r²SCAN run on AgPt3B (Imm2, No. 44) finished: nearest neighbours (Pt–B) = 2.16 Å, nearest neighbours (Ag–Ag) = 2.78 Å